First-principles data

When gas-phase BHBr fragmenting into BBr and atomic hydrogen is calculated with PBE0-D3(BJ)//ωB97X-D3(BJ) (remark: not checked against measurements), the ΔE_diss(0 K) is 2.94 eV. We ran PBE0-D3(BJ)//ωB97X-D3(BJ) on the gas-phase dissociation Al(OEt)2 → Al(OEt) + OEt (remark: not checked against measurements; a structure keeps a stray imaginary mode) and found that its ΔE_diss(0 K) is 2.61 eV. We ran PBE0-D3(BJ)//ωB97X-D3(BJ) on the gas-phase dissociation YCl2(NCO) → YCl(NCO) + Cl (remark: not checked against measurements) and found that its ΔE_diss(0 K) is 5.23 eV. We ran CCSD(T)//ωB97X-D3(BJ) on gas-phase TaCl₂Br fragmenting into TaCl₂ and atomic bromine (remark: not checked against measurements; a ground state's spin is unsure) and found that its ΔE_diss(0 K) is 3.98 eV.